Computed values

When P substituted at the Ti position in non-crystalline Ti42C17N41 (site-averaged) is calculated with PBEsol on r²SCAN geometries (remark: not checked against measurements; a learned potential made the glass; only 1 site gave a value; sites were chosen for an easy hop of the host's atom), the Q − Q_self for the vacancy hop, with Ti as the self-diffusing atom (barrier difference less binding) is 0.30 eV.